## GaN (gallium(III) nitride), germanium-vacancy pair (GeGa–VGa), charge 0, spin 1, about C1 symmetry, nucleus: Ga with 4 N at 1.92 to 1.97 Å, 4.76 Å from the atom with the most spin
DD-PBE0 on HSE06 geometries results
remark: the isotropic part lacks core polarization
Fermi contact term for ⁶⁹Ga: -49.0 MHz
Ga-69 dipolar hyperfine constant A_dip (A∥ = A_iso + 2A_dip): 0.47 MHz